Task: estimate the DFT (r2SCAN) result for the (Cl_Se + Re_W) complex in 2H-WSe2.
Answer: lowest energy found relative to the nearest pair (charge +2, 4.14 Å apart) -0.28 eV, lowest energy found relative to the nearest pair (charge +2, 4.81 Å apart) -0.58 eV and lowest energy found relative to the nearest pair (charge +2, 5.28 Å apart) -0.30 eV